DFT (r2SCAN) predicts that a (314) slab of ordered Ta0.125Nb0.875 (space group I4/mmm, tetragonal) has an electron work function of 3.8 eV.
DFT (r2SCAN) gives a (111) slab of MgZr3 (space group Pm-3m, cubic) an electron work function of 4.0 eV.